Calculations on W9O25Cl4 (Pc, No. 7) with r²SCAN yield a mean atomic volume of 16 A^3/atom.
Calculations on Li9Cr2N7 (P1, No. 1) with r²SCAN yield a mean atomic volume of 10 A^3/atom.
With r2SCANh, we obtain for BaSn(BO3)2 (R-3) a mean atomic volume of 13 A^3/atom.
With PBE, we obtain for Rb3GdI6 (R3, No. 146) a mean atomic volume of 54 A^3/atom.